LDA run on HfTa2N (P4/nmm, No. 129), dilute Ni solute finished: E_sol(Ni_Ta) = 0.12 eV, heat of solution of nickel on the tantalum sublattice at the solubility limit = 0.89 eV, change in supercell volume on replacing one tantalum atom with nickel = -6.7 Å3